Simulation summary

DFT-HSE06 run on InAsS4 (I-4) finished: minimum direct CB1–CB2 splitting near the CBM (HSE06, up to 5 eV) = 1.20 eV
DFT-HSE06 run on K2S4Zn3 (Ibam) finished: minimum direct CB1–CB2 splitting near the CBM (HSE06, up to 5 eV) = 0.85 eV
DFT-HSE06 run on Ag2GaInTe4 (I-4) finished: minimum direct CB1–CB2 splitting near the CBM (HSE06, up to 5 eV) = 1.54 eV
DFT-HSE06 run on CuLaSTe (P2_1/c) finished: minimum direct CB1–CB2 splitting near the CBM (HSE06, up to 5 eV) = 1.23 eV, HSE06 DOS effective mass m*d (electron or hole, whichever is larger) = 0.516 mₑ
DFT-HSE06 run on In5P3S3 (Pmm2) finished: minimum direct CB1–CB2 splitting near the CBM (HSE06, up to 5 eV) = 1.10 eV
DFT-HSE06 run on Zn2GeS4 (I-42m) finished: minimum direct CB1–CB2 splitting near the CBM (HSE06, up to 5 eV) = 0.69 eV
DFT-HSE06 run on AsCuGeS (R3m) finished: minimum direct CB1–CB2 splitting near the CBM (HSE06, up to 5 eV) = 1.14 eV
DFT-HSE06 run on defect chalcopyrite Ga2S4Zn finished: minimum direct CB1–CB2 splitting near the CBM (HSE06, up to 5 eV) = 0.69 eV